Simulation summary

## PCl3 on the bare p(2×2)-reconstructed Ge(100) surface with buckled dimers, non-dissociative adsorption, θ = 0.78 nm⁻²
RPBE-D3//r2SCAN+rVV10 results
remark: the same calculation in r2SCAN+rVV10 missed its lab check; at best metastable, as a reacted form is lower in r2SCAN+rVV10
adsorption energy (negative if bound): -0.67 eV

## the aqueous half-reaction [MoF2(OH)3(H2O)]⁻ + H⁺ + e⁻ ⇌ [MoF2(OH)2(H2O)2]⁻
ωB97M-V/SMD//B3LYP-D4 with no outer waters results
remark: this method missed its lab check; the method's mean absolute error on like measurements is 0.49 V
standard reduction potential vs SHE: -0.45 V

## amorphous phase of In-Ga-Zn-O with 2:1:2 cation stoichiometry, O atom (bonded to 2 In and 1 Ga; 3.17 Å from the defect) at an O vacancy (charge +2; the missing O was bonded to 1 In and 3 Zn; nearest metals Zn at 1.8 Å, Zn at 2.7 Å, In at 3.1 Å, Zn at 3.5 Å and Ga at 3.6 Å)
HSE06 on r2SCAN geometries results
remark: such values missed their lab check; a learned potential made the glass; includes a lasting rearrangement of the glass
quadrupole coupling C_Q of ¹⁷O: 4.40 MHz

## gas-phase dissociation InMe2(NC4H8)⁺ → InMe2 + NC4H8⁺ (rearranged), ligand: pyrrolidino
ωB97M-V//ωB97X-D3(BJ) results
remark: not checked against measurements
dissociation energy at 0 K: 1.12 eV

## a-InGaZnO4, O atom (neighbours Zn at 1.99 Å (which has 4 O), In at 2.15 Å (4 O), In at 2.18 Å (5 O), In at 2.34 Å (6 O); 1.94 Å from the defect) at an O vacancy (charge +2; the missing O was bonded to 2 In and 2 Zn; nearest metals Zn at 2.0 Å, In at 2.2 Å, In at 2.5 Å, Zn at 2.6 Å and Ga at 3.1 Å)
DFT-r2SCAN results
remark: such values missed their lab check; a learned potential made the glass; includes a lasting rearrangement of the glass
quadrupole coupling C_Q of ¹⁷O: 3.04 MHz
field-gradient asymmetry η: 0.17

## ferroelectric orthorhombic hafnium(IV) oxide, hydrogen at an interstitial site, charge +1, C1 symmetry, atom: the defect's H, with 1 O and 2 Hf as neighbours
DFT-r2SCAN results
on-site force constant (stiffest axis, with all other atoms held): 44.5 eV/Å²
on-site force constant (middle axis, with all other atoms held): 3.33 eV/Å²
on-site force constant (softest axis, with all other atoms held): 2.27 eV/Å²
harmonic zero-point energy with H less that with D: 92 meV

## gas-phase reaction Ge(OEt)2 → Ge(OEt) + OEt
ωB97M(2)//PBE0-D3(BJ) results
remark: not checked against measurements
bond dissociation enthalpy at 298 K: 393.0 kJ/mol

## clean C54-TiSi2(001) surface, full inhibitor layer of acetylacetone (enol) (bound by Hacac → C5H7O2* + H*), surface cell area 1.57 nm², 2.6 molecules nm⁻²
rev-vdW-DF2//r2SCAN+rVV10 results
remark: r2SCAN+rVV10 missed its lab check on layers' densities and losses; the slab has a lower form
mean reaction energy per molecule: -2.73 eV
reaction energy of putting back the most weakly held molecule: -2.70 eV

## SiC (space group P63mc), Al on C's site at the stacking fault (4,1) on (0001), 4H polytype, Zhdanov numbers counted towards the Si face, charge -1
r2SCAN (VASP) results
Bader charge of Al (on the site nearest the fault plane): 2.0 e
shortest Al-Si distance (on the site nearest the fault plane): 2.175 Å
displacement of Al off its site (on the site nearest the fault plane): 0.01 Å
Bader charge of Al (far from the fault): 2.0 e
shortest Al-Si distance (far from the fault): 2.169 Å
displacement of Al off its site (far from the fault): 0.01 Å

## (0001)-oriented Ru with a (2×2) superstructure of hcp-bound O (one O per four surface Ru atoms), reaction Ru(dmbd)(CO)3 → C9H9O3Ru* + H* (by C-H scission, on the surface's metal atoms; Ru(dmbd)(CO)3 = tricarbonyl(2,3-dimethylbutadiene)ruthenium), 1.01 nm² surface unit cell, gas-phase pressure of 10 Pa
transition-state theory on optB88-vdW//r2SCAN+rVV10 results
remark: r2SCAN+rVV10 missed its lab check on sticking probabilities; assumes that the H is carried off; with estimated vibrations
log10 of the net rate per site in s⁻¹, ignoring competing reactions (150 °C): -6.1
log10 of the net rate per site in s⁻¹, ignoring competing reactions (250 °C): -2.5
log10 of the net rate per site in s⁻¹, ignoring competing reactions (350 °C): 0.0
log10 of the net rate per site in s⁻¹, ignoring competing reactions (450 °C): 1.8

## one Na atom on a free-standing trigonal-prismatic (1H) WSe2 monolayer missing one Se atom from its upper face
rev-vdW-DF2 on r2SCAN+rVV10 geometries results
remark: not checked against measurements
barrier to pass through the sheet from where it lands (from above): 6.15 eV
barrier to pass through the sheet from where it lands (from below): 5.57 eV

## Cu2O(100) with 5.6 bridging OH per nm² (a model of copper's native oxide), bis(ethylcyclopentadienyl)ruthenium adsorbed on a full inhibitor layer of butylphosphonic acid (bound by BuPO3H2 + OH* → PC4H10O3* + H2O; 5.6 per nm²), less one molecule per cell,, 1.43 nm² cell
transition-state theory on HSE06-D3(BJ)//r2SCAN+rVV10 results
remark: not checked against measurements; the reference layer relaxed to a lower form; with estimated vibrations
Arrhenius activation energy of molecular desorption (250 °C): 0.59 eV
log10 of the rate constant of molecular desorption in s⁻¹ (150 °C): 11.1
log10 of the rate constant of molecular desorption in s⁻¹ (250 °C): 12.5

## amorphous In-Zn oxide (In:Zn = 5:1), O atom (bonded to 4 In; 3.19 Å from the defect) at interstitial H (charge -1; as a hydroxyl; nearest metals In at 2.5 Å, In at 2.6 Å, In at 2.6 Å, In at 2.7 Å and In at 3.0 Å)
HSE06 on r2SCAN geometries results
remark: such values missed their lab check; a learned potential made the glass; it may ionize in a larger cell; metals trap two of the electrons, and in HSE06 such forms are almost never as stable as charge +1; includes a lasting rearrangement of the glass
quadrupole coupling C_Q of ¹⁷O: 2.62 MHz

## wurtzite-phase GaN in which 2.08% vacancies on the cation sublattice are compensated by 2.08% vacancies on the nitrogen sublattice, fully relaxed Ga47N47 supercell, single-domain
r2SCAN+rVV10 results
remark: not checked against measurements
piezoelectric constant d33: 2.9 pm/V
piezoelectric constant d31: -1.6 pm/V
piezoelectric constant d15: -3.6 pm/V
piezoelectric constant d33,f of a clamped film (along c): 2.09 pm/V

## single Pb adatom on freestanding single-layer h-BN with an N-centred tetravacancy (central N and its three neighbours removed)
r2SCAN+rVV10 results
remark: not checked against measurements; leaving the opening costs more
barrier to pass through the sheet from where it lands: 0.07 eV

## the gas-phase ion-pair formation e⁻ + HfF2(NMe2) → HfF(NMe2)⁺ + F⁻ + e⁻
CCSD(T)//ωB97X-D3(BJ) results
remark: not checked against measurements
thermochemical threshold energy at 0 K: 9.96 eV

## a single Ru adatom on Rh(111) with a quarter monolayer of Cl
DFT-PBEsol results
remark: not checked against measurements; a lower route may have been missed; the adatom is metastable, as it's lower once it enters or rearranges the surface; it may sink or react before it hops; functionals disagree on its spin; the added element's arrangement is assumed
hopping diffusion barrier in the easiest direction: 0.570 eV

## Se_W defect in freestanding single-layer 2H-WSe2 at +4% biaxial strain
dielectric-dependent range-separated hybrid r2SCAN results
most stable charge with Fermi level in mid gap: 0.00 e
highest stable charge: 1 e
lowest stable charge: -1 e

## Ge (Fd-3m) with N on 0.463% of the Ge sites (2.0×10²⁰ cm⁻³), periodic array of neutral dopants, at the undoped r2SCAN lattice, no spin-orbit coupling, conduction band edge taken at L
DFT-r2SCAN results
remark: not checked against measurements
shift on doping of the lowest level into which the conduction band edge splits: -0.497 eV
spectral weight of the lowest level into which the conduction band edge splits: 10 %
shift on doping of the second-lowest level into which the conduction band edge splits: -0.014 eV
spectral weight of the second-lowest level into which the conduction band edge splits: 73 %
shift on doping of the third-lowest level into which the conduction band edge splits: 0.226 eV
spectral weight of the third-lowest level into which the conduction band edge splits: 14 %

## fluorinated wurtzite ZnO(10-10), with 11.9 F per nm², ligand transfer F* + NbCl5 → Cl* + NbFCl4, which hands Cl to a top Zn atom (originally bonded to 4 F and 1 O), 1.34 nm² cell
RPBE//r2SCAN+rVV10 results
remark: not checked against measurements; the surface is metastable, as it has a lower form
reaction energy (from the separated reactants to the separated products): -0.67 eV
reaction energy (from the separated reactants to the adsorbed products, before desorption): -0.04 eV
desorption energy of the gaseous product: -0.62 eV

## aqueous reaction with reactants HF and SiF(OH)2(CH2SiH3) and products SiH3(CH3) and SiF2(OH)2, non-ionized species at 1 mol·L⁻¹ in pure water, solvent not modeled explicitly
ωB97M-V/SMD//B3LYP-D4 results
remark: checked against only a few measurements; the continuum hydrates HF too weakly
Gibbs energy of reaction at 25 °C: -119.5 kJ/mol
electronic energy of reaction: -114.7 kJ/mol

## gaseous Ni(PF3), name: (trifluorophosphine)nickel
CCSD(T)//ωB97X-D3(BJ) results
remark: not checked against measurements
vertical electron affinity: 0.75 eV

## beta-Ga2O3 (space group C2/m), Mn on Ga's site, on the 4i site with 6 O neighbours at a mean 2.00 Å
DFT-r2SCAN results
distance from the Mn atom to its nearest neighbour, O (charge +1): 1.88 Å
displacement of the Mn atom from the lattice site (charge +1): 0.04 Å
distance from the Mn atom to its nearest neighbour, O (charge 0): 1.90 Å
displacement of the Mn atom from the lattice site (charge 0): 0.01 Å
distance from the Mn atom to its nearest neighbour, O (charge -1): 2.03 Å
displacement of the Mn atom from the lattice site (charge -1): 0.04 Å

## Ca-doped monoclinic ZrO2 (P21/c) with Ca on 3.12% of cation sites and charge-compensating vacancies on 1.56% of O sites, in-plane cell vectors of the polar phase's (001) plane scaled by -1% biaxial strain, own orientation of lowest energy, one special quasi-random Zr31CaO63 cell
r2SCAN+rVV10 results
remark: not checked against measurements
energy relative to the polar Pca21 film: -20.3 meV per formula unit